First-principles data

Task: estimate the PBEsol result for Y2SSe2 (Immm).
Answer: mean electron effective mass 0.39 m_e

Task: estimate the PBEsol result for RbMgCsF4 (I4mm).
Answer: mean electron effective mass 0.46 m_e

Q: What does r2SCAN give for K2LiScI2Br4 (I4/m) (+1.5% equibiaxial strain in (110), other strain components zero)?
A: The energy relative to the unstrained cell is 1.895 meV/atom and the mean in-plane stress, positive in tension is 0.600 GPa.

Q: What does GLLB-SC give for zinc-blende CdTe (F-43m) (under an applied pressure of 4 GPa)?
A: The theoretical band gap is 1.65 eV.
In the lab, CdTe (F-43m) at ambient pressure shows a band gap of 1.5 eV (bulk).